First-principles data

## trigonal Tl₂SnSb₃O₁₂ (P312, no. 149), element: Tl
r²SCAN results
mean Tl 4f7/2 core-level shift due to screening: -0.61 eV